DFT results

| Compound | Case | Theory | Remark | NQCC C_Q for ¹⁷O [MHz] |
|---|---|---|---|---|
| a-InGaZnO4 (low density, 4.75 g/cc) | O atom (bonded to 4 In at 2.12 to 2.38 Å), defect-free, quenched sample 2 | HSE06 on r2SCAN geometries | such values missed their lab check; a learned potential made the glass | 2.64 |